Calculated properties

Within DFT (PBEsol), Cu4In (space group P-6m2) is found to have a density of states within about 0.2 eV of the Fermi energy of 0.283 states/eV per atom.
Within DFT (PBE), Ag<sub>2</sub>NiSn (space group Fm-3m, cubic) is found to have a density of states within about 0.2 eV of the Fermi energy of 0.542 states/eV per atom and an average v<sub>F</sub> of 5.982 10⁵ m/s.
Within DFT (PBE), In<sub>4</sub>GaN<sub>3</sub>As<sub>2</sub> (space group R3m, rhombohedral) (under 10 GPa pressure) (remark: doubtful: the cell's symmetry or starting geometry may have kept it from a lower structure) is found to have a density of states within about 0.2 eV of the Fermi energy of 0.202 states/eV per atom.
hexagonal close-packed La was studied in PW91, where its density of states within about 0.2 eV of the Fermi energy equals 1.793 states/eV per atom.
Ba<sub>2</sub>SbTaO<sub>6</sub> (space group P4/mmm, tetragonal) was studied in DFT (r2SCAN), where its density of states within about 0.2 eV of the Fermi energy equals 0.095 states/eV per atom.
ZrTi<sub>3</sub>Si<sub>4</sub> (space group Pm, monoclinic) (shear strain of +3.6% between the [100] and [010] directions) was studied in optB88-vdW, where its density of states within about 0.2 eV of the Fermi energy equals 0.322 states/eV per atom.
Within DFT (PBE), WMoC<sub>2</sub> (space group Pmm2, orthorhombic) (+0.8% [010] uniaxial strain) is found to have a density of states within about 0.2 eV of the Fermi energy of 0.191 states/eV per atom and an average v<sub>F</sub> of 4.854 10⁵ m/s.
Within DFT (PBE), WMo3N4 (space group P-6m2) (+3.38% shear strain between [11-20] and [1-100]) is found to have a density of states within about 0.2 eV of the Fermi energy of 0.373 states/eV per atom, an energy difference ΔE with respect to the unstrained lattice of 7.433 meV atom⁻¹ and a τ<sub>shear</sub> of 6.891 GPa.
Within DFT (PBEsol), CoZnO2 (space group P3m1) (-1% biaxial strain in the (0001) plane) (remark: not the ground state; doubtful: the average over energy may be far from the value at the Fermi level itself, and can even change the other way) is found to have a density of states within about 0.2 eV of the Fermi energy of 0.511 states/eV per atom.
Cu<sub>6</sub>AlGa (space group Pmm2, orthorhombic) (lattice parameters set to Cu<sub>6</sub>AlSn values) was studied in PBEsol+D3, where its density of states within about 0.2 eV of the Fermi energy equals 0.337 states/eV per atom.
SrFeNO<sub>2</sub> (space group P4/mmm, tetragonal) (under 7.5 GPa pressure) was studied in DFT (PBEsol), where its density of states within about 0.2 eV of the Fermi energy equals 0.437 states/eV per atom, its electron spin polarization in an energy window around E<sub>F</sub> equals -13.98 % and its largest local spin magnetic moment μ<sub>spin</sub> equals 1.775 Bohr magnetons.
Within DFT (PBE), RuNiGeSi (space group Pm, monoclinic) (remark: doubtful) is found to have a density of states within about 0.2 eV of the Fermi energy of 0.281 states/eV per atom.
Within DFT (PBEsol), CsCl-type InRh is found to have a density of states within about 0.2 eV of the Fermi energy of 0.557 states/eV per atom and an average v<sub>F</sub> of 3.854 10⁵ m/s.
Nb<sub>3</sub>Cr<sub>2</sub>N<sub>5</sub> (space group C2/m, monoclinic) was studied in RPBE, where its density of states within about 0.2 eV of the Fermi energy equals 0.454 states/eV per atom, its electron spin polarization in an energy window around E<sub>F</sub> equals 21.38 % and its largest local spin magnetic moment μ<sub>spin</sub> equals 2.537 Bohr magnetons.
YIr<sub>2</sub>Si<sub>2</sub> (space group I4/mmm, tetragonal) (under 6 GPa pressure) was studied in DFT-LDA, where its density of states within about 0.2 eV of the Fermi energy equals 0.337 states/eV per atom.
Within DFT (PBEsol), B2 CoFe (-2% (001) biaxial strain) is found to have a density of states within about 0.2 eV of the Fermi energy of 0.783 states/eV per atom, an average v<sub>F</sub> of 3.591 10⁵ m/s, an electron spin polarization in an energy window around E<sub>F</sub> of -61.29 %, a largest local spin magnetic moment μ<sub>spin</sub> of 2.670 Bohr magnetons, an energy difference ΔE with respect to the unstrained lattice of 7.348 meV atom⁻¹ and a ⟨σ<sub>∥</sub>⟩ (tension positive) of -4.956 GPa. In experiments on unstrained Fe0.5Co0.5 (B2, Pm-3m), the ordered moment is 3 μB (for Fe, ordered alloy, approximate value, polarised neutron diffraction).
Within DFT-LDA, Ni<sub>4</sub>Mg<sub>3</sub>Si<sub>3</sub> (space group Pm, monoclinic) is found to have a density of states within about 0.2 eV of the Fermi energy of 0.261 states/eV per atom.
Ca<sub>2</sub>Ge (space group P6<sub>3</sub>/mmc, hexagonal) (under 8 GPa pressure) was studied in DFT (PBEsol), where its density of states within about 0.2 eV of the Fermi energy equals 0.079 states/eV per atom.
Within DFT-LDA, In<sub>4</sub>ISe<sub>2</sub>S (space group Cm, monoclinic) (under 4 GPa pressure) is found to have a density of states within about 0.2 eV of the Fermi energy of 0.363 states/eV per atom.
Within DFT (r2SCAN), LaRu<sub>3</sub>Si<sub>2</sub> (space group P6/mmm, hexagonal) (under 8 GPa pressure) (remark: doubtful: it relaxed to a cell whose proportions differ from the given one's by over 8%) is found to have a density of states within about 0.2 eV of the Fermi energy of 0.292 states/eV per atom.
TaNbV<sub>3</sub>Mn (space group R3m, rhombohedral) (+1% (0001) biaxial strain) was studied in DFT (PBEsol), where its density of states within about 0.2 eV of the Fermi energy equals 0.511 states/eV per atom.
Within PBEsol+D3(BJ), In<sub>2</sub>BP<sub>2</sub>As (space group P3m1, trigonal) is found to have a density of states within about 0.2 eV of the Fermi energy of 0.064 states/eV per atom.
Within DFT (r2SCAN), NbZr<sub>3</sub>Si<sub>4</sub> (space group Pmmm, orthorhombic) is found to have a density of states within about 0.2 eV of the Fermi energy of 0.413 states/eV per atom.
Within r2SCAN+D3(BJ), Li<sub>2</sub>Sn (space group Fm-3m, cubic) is found to have a density of states within about 0.2 eV of the Fermi energy of 0.626 states/eV per atom and an average v<sub>F</sub> of 6.781 10⁵ m/s.